Calculated properties

Al4SiGe3P4 (Cm), +2% biaxial strain in the (001) plane, other dimensions held by MACE-MPA-0+D3(BJ) (machine-learned potential) => E_strained − E_unstrained 10.74 meV atom⁻¹, mean in-plane normal stress in the tension-positive convention 3.910 GPa